formula, symmetry, measured, functional, formation energy [eV/atom]
monoclinic erbium chloride ErCl₃, C2/m, formation enthalpy -998.7 kJ/mol (298 K), LAK, -2.69